Calculated properties

formula  case  functional  remark  infrared intensity (per cell, field normal to the surface) [km/mol]
aminated monoclinic HfO2(001) bearing 3.8 μ-NH2 and 3.8 μ-OH per nm²  band of the wag of NH2 bonded to two Hf (mixed with the twist of NH2 bonded to two Hf; 2 modes per cell) at the reacting site before the step N-H* + MoO2Cl2 → N-MoO2Cl* + HCl, cell covering 1.1 square nanometres  r2SCAN+rVV10  not checked against measurements  1.4
α-cristobalite SiO2(101) with 4.9 single silanols per nm²  band of the O-H stretch of weakly hydrogen-bonded OH bonded to Si (the lower in wavenumber of 2 such; one mode per cell) at the reacting site before the step Hf-O-H* + AlMe3 → Hf-O-AlMe2* + CH4 (earlier: HfCl4 binds at O-H and loses Cl as HCl, then H2O replaces the grafted group's Cl with OH, releasing HCl (three times)), 1.6 nm² cell  r2SCAN+rVV10  not checked against measurements  16
Rh(111) (clean)  band of the antisymmetric In-C stretch of CH3 bonded to In (one mode per cell) at the reacting site after the step InMe3 → InMe2* + Me*, cell covering 1.0 square nanometres  r2SCAN+rVV10  not checked against measurements; the product may have lower forms  1.4
InGaZnO4 (amorphous, surface OH: 6.9 nm⁻²)  band of the O-H stretch of OH bonded to Ga and In (one mode per cell) at the reacting site before the step O-H* + Si(OEt)4 → O-Si(OEt)3* + EtOH, cell covering 1.2 square nanometres  rev-vdW-DF2  not checked against measurements; one small patch, and a learned potential made the glass  11
β-Si3N4(0001) with surface densities of 6.0 nm⁻² for NH2 and 6.0 nm⁻² for NH  band of the antisymmetric deformation of CH3 bonded to C (4 modes per cell) at the reacting site after the step Ru(dmbd)(CO)3 → Ru(dmbd)(CO)2* + CO (dmbd = 2,3-dimethylbutadiene), cell covering 1.5 square nanometres  rev-vdW-DF2  not checked against measurements; the product may have lower forms  8.0
Ru(0001), with a quarter layer of O in hcp hollows (2×2)  band of the skeletal bend at CH bonded to two C and Ru (mixed with the antisymmetric Ru-C stretch of CH bonded to two C and Ru; 4 modes per cell) at the reacting site after the step RuCp2 → Ru(C5H5)* + C5H5*, cell covering 1.0 square nanometres  DFT (PBEsol)  not checked against measurements; the product may have lower forms  0.1
dimerized Si(100)-(2×1) slab with one Si–NH2 and one Si–H bond per dimer (all Si–NH2 on the same side of the row)  band of the Si-N stretch of NH2 bonded to Si (4 modes per cell) at the reacting site before the step N-H* + HfCl4 → N-HfCl3* + HCl, cell covering 1.2 square nanometres  DFT (PBEsol)  not checked against measurements  41
OH-terminated α-Al2O3(0001) with 15.3 bridging OH nm⁻²  band of the skeletal bend at CH bonded to two C (mixed with the C-C stretch of CH bonded to two C; skeletal bend at C bonded to two C and Si; the 2nd highest in wavenumber of 4 such; one mode per cell) at the reacting site after the step O-H* + SiPh(OMe)3 → O-SiPh(OMe)2* + MeOH, cell covering 1.4 square nanometres  r2SCAN+rVV10  not checked against measurements; the product may have lower forms  0.7
hydroxylated (10-10) face of wurtzite-phase ZnO with singly coordinated OH at 3.0 nm⁻², bridging OH at 3.0 nm⁻² and molecular H2O at 3.0 nm⁻²  band of the Zn-O stretch of OH bonded to Zn (4 modes per cell), cell covering 1.3 square nanometres  DFT (PBEsol)  not checked against measurements  50
AlN(10-10) with OH and H coadsorbed one per site on all first-layer Al and N atoms respectively  band of the bend of NH bonded to three Al (the higher in wavenumber of 2 such; one mode per cell) at the reacting site before the step O-H* + MoO2Cl2 → O-MoO2Cl* + HCl, cell covering 0.9 square nanometres  DFT (PBEsol)  not checked against measurements  0.0
Cu(111) (clean)  band of the antisymmetric C-H stretch of CH3 bonded to Si (6 modes per cell) at the reacting site after the step SiMe3(NMe2) → SiMe3* + NMe2*, cell covering 0.9 square nanometres  r2SCAN+rVV10  not checked against measurements; the product may have lower forms  20
Ir(111) (clean)  band of the symmetric C-H stretch of CH2 bonded to C and Ir (mixed with the antisymmetric C-H stretch of CH3 bonded to C; one mode per cell) at the reacting site before the step Et* + H* → C2H6 (earlier: C2H6 dissociates at a bond to H), cell covering 1.0 square nanometres  rev-vdW-DF2  not checked against measurements  7.9
bare Ag(111)  band of the antisymmetric deformation of CH3 bonded to N (mixed with the antisymmetric deformation of CH3 bonded to Si; the lower in wavenumber of 2 such; 2 modes per cell) at the reacting site after the step SiMe3(NMe2) → SiMe3* + NMe2*, 1.2 nm² cell  rev-vdW-DF2  not checked against measurements; the product may have lower forms  0.8